Simulation summary

Ta8C5 (space group R-3m), +3% uniaxial strain along [0001]
functional: DFT (r2SCAN)
density of states within about 0.4 eV of the Fermi energy: 0.413 states/eV per atom
energy difference ΔE with respect to the unstrained lattice: 11.26 meV atom⁻¹
axial stress under uniaxial loading (tensile positive): 9.263 GPa

ordered Sc0.25In0.75N (space group #8)
functional: SevenNet-l3i5 (machine-learned potential)
cell volume per atom: 15.7 Å3/atom

ordered Sc0.8In0.2N (space group #71), +2.4% uniaxial strain along [001]
functional: DFT (r2SCAN)
calculated minimum direct band gap: 1.128 eV

ScLaLuAlO6 (space group #146)
functional: DFT (r2SCAN)
electron band mass: 2.99 m₀